First-principles data

Within r2SCAN-D4//ωB97X-D3(BJ), electron-impact cracking of SiH(CF3) gas to SiH⁺ + CF3 + 2e⁻ (remark: not checked against measurements) is found to have an Eth (thermochemical, 0 K) of 10.98 eV.